Simulation summary

| Formula | Space group | System | Method | Si–host binding energy for a single guest atom [eV] | Relaxation volume of one Si interstitial [Å^3] | Change in total magnetization of the cell upon insertion of one Si atom [μB] |
|---|---|---|---|---|---|---|
| Ti$_3$Ga$_2$N (titanium gallium nitride) | No. 213 | interstitial silicon | r²SCAN | -4.38 | 19.3 | 0.00 |
| Y$_2$Ru$_2$O$_7$ pyrochlore | - | interstitial silicon | r²SCAN | 1.15 | 13.3 | 2 |